DFT results

Q: What does HSE06 give for Bi$_4$CrTe$_7$ (space group C2/m)?
A: The total magnetic moment per atom is 0.33 μB per atom.

Task: estimate the r2SCAN result for Zn$_2$Be$_2$NaP$_3$ (space group R$\bar{3}$m) (R$\bar{3}$m atomic arrangement with 100% mixed pairs).
Answer: strong-absorption edge at α = 10 × 10⁴ cm⁻¹ 2.092 eV, 589 nm reflectivity 33.03 %, index of refraction n for 589 nm light 3.634, extinction coefficient k at 589 nm 0.483, index of refraction n for 193 nm light 1.416 and extinction coefficient k at 193 nm 2.666

Q: What does r2SCAN give for RhIrV$_2$ (space group Cmmm) (shear strain of +1.8% between the [100] and [001] directions)?
A: The average nearest-neighbor distance is 2.474 angstrom, the distance from iridium to the closest atom in its first coordination shell is 2.613 angstrom and the longest center-to-vertex distance in the Ir coordination polyhedron is 2.916 angstrom.

Task: estimate the r2SCAN result for Cd2PbSiP4 (space group I-42m) (on the lattice of Cd2PbSiAs4).
Answer: electronic density of states near the Fermi level (within about 0.2 eV) 0.212 states/eV per atom

Q: What does HSE06 give for VSr$_2$O$_4$ (space group I4/mmm) (in the Sr$_2$SiO$_4$ lattice)?
A: The total magnetic moment per atom is 0.14 μB per atom.

Q: What does GFN1-xTB (tight binding) give for PtMoSe4 (space group C2/m) (remark: doubtful: it relaxed to a cell whose proportions differ from the given one's by over 8%; without LO-TO splitting)?
A: The highest optical phonon frequency at Γ is 208 1/cm.

Task: estimate the rSCAN result for Co$_2$ZrMg (space group Fm$\bar{3}$m).
Answer: electronic density of states near the Fermi level (within about 0.2 eV) 0.296 states/eV per atom and ⟨v$_F$⟩ 3.255 10⁵ m/s

Q: What does r2SCAN give for InMg$_3$N$_3$ (space group P6$_3$/mmc)?
A: The calculated bandgap energy is 0.28 eV.

Q: What does r2SCAN give for Mn3FeNi4 (space group P2/m)?
A: The total magnetic moment per atom is 2.16 μB per atom.

Task: estimate the HSE06 result for Cu$_7$Ag (space group Fm$\bar{3}$m) (remark: doubtful: it includes the strain energy of another functional's geometry).
Answer: E$_f$ 0.06 eV per atom

Q: What does PBEsol give for AlZnCsP$_2$ (space group C2/m)?
A: The calculated bandgap energy is 1.24 eV.

Q: What does mTASK give for TiNa$_2$N$_2$ (space group P$\bar{3}$m1)?
A: The electronic density of states near the Fermi level (within about 0.2 eV) is 0.263 states/eV per atom.

Task: estimate the MS-PBEl result for CuTiB (space group P$\bar{3}$m1) (remark: doubtful: the average over energy may be far from the value at the Fermi level itself, and can even change the other way).
Answer: electronic density of states near the Fermi level (within about 0.2 eV) 0.447 states/eV per atom

Task: estimate the rigid-ion Morse (force field) result for SnGe$_2$SiO$_8$ (space group Cmmm) (ε_[010] = -1.6%, uniaxial).
Answer: volume 9.6 Å³/atom

Task: estimate the EAM (force field) result for Ni$_5$PdPtCo (space group P4/mmm) (ε_[110] = +1%, uniaxial).
Answer: energy relative to the unstrained structure 0.509 meV per atom and uniaxial normal stress (compression negative) 1.362 GPa

Task: estimate the LDA result for Ca2AsI (space group P3m1).
Answer: E$_f$ -1.61 eV per atom

Task: estimate the mBEEF result for CdCoRuV (space group P4mm).
Answer: electronic density of states near the Fermi level (within about 0.2 eV) 0.489 states/eV per atom

Task: estimate the r2SCAN+SOC result for Zr3W2 (space group I4/mmm).
Answer: E$_f$ 0.25 eV per atom

Task: estimate the HSE06 result for WSBr2I2 (space group P1) (remark: doubtful: it includes the strain energy of another functional's geometry).
Answer: E$_f$ -0.36 eV per atom

Task: estimate the PBEsol result for HfPdHg2 (space group P4/mmm).
Answer: volume 19.0 Å³/atom

Task: estimate the r2SCAN result for Nb$_4$TaN$_5$ (space group R$\bar{3}$m) (at a pressure of 6 GPa).
Answer: electronic density of states near the Fermi level (within about 0.2 eV) 0.445 states/eV per atom

Q: What does SevenNet-l3i5 (machine-learned potential) give for La4Pd5In (space group P4/mmm)?
A: The G$_{VRH}$ is 7.70 GPa, the E$_{VRH}$ is 22.27 GPa, the elastic constant C$_{11}$ is 89.09 GPa, the elastic constant C$_{12}$ is 57.07 GPa, the elastic constant C$_{13}$ is 57.21 GPa and the elastic constant C$_{33}$ is 100.0 GPa.

Task: estimate the HSE06 result for Sr$_4$O$_2$TeSe (space group Amm2).
Answer: strong-absorption edge at α = 10 × 10⁴ cm⁻¹ 3.712 eV, 589 nm reflectivity 14.18 %, index of refraction n for 589 nm light 2.208, extinction coefficient k at 589 nm 0.000, index of refraction n for 193 nm light 1.902 and extinction coefficient k at 193 nm 1.601

Q: What does r2SCAN give for Ru$_6$AgNi (space group P2/m)?
A: The E$_f$ is 0.25 eV per atom.